crystal	system	functional	remark	distance from Cl to C (the 2 nearest C) [Å]	stretching force constant between Cl and C (the 2 nearest C) [eV/Å²]	distance from Cl to C (the 3rd to 4th nearest C) [Å]	stretching force constant between Cl and C (the 3rd to 4th nearest C) [eV/Å²]
cubic diamond (C)	interstitial Cl, charge state +1	DFT-PBEsol	from a small supercell, whose images affect the defect strongly	1.51	53.5	1.87	15.3